| Crystal | Symmetry | System | Theory | Remark | Result |
|---|---|---|---|---|---|
| baddeleyite (ZrO₂) | - | Si_Zr–Si_Zr center, charge -1, spin 1/2, about C1 symmetry | HSE06 | this charge is never the stable one | sum of O atomic spin populations 0.31 electrons; sum of Si atomic spin populations 0.01 electrons; sum of Zr atomic spin populations 0.68 electrons |
| rutile SnO₂ | P4₂/mnm, no. 136 | vanadium incorporated on the Sn sublattice, charge 0, spin 1/2, about D2h symmetry | PBEsol on HSE06 geometries | - | sum of O atomic spin populations 0.04 electrons; sum of Sn atomic spin populations 0.12 electrons; sum of V atomic spin populations 0.84 electrons |
| antiferrodistortive SrTiO₃ | - | Os_Ti defect, charge +3, spin 1/2, about C1 symmetry | PBEsol on HSE06 geometries | some of the distortion may be the host's own | sum of O atomic spin populations 0.43 electrons; sum of Os atomic spin populations 0.50 electrons; sum of Sr atomic spin populations 0.02 electrons; sum of Ti atomic spin populations 0.05 electrons |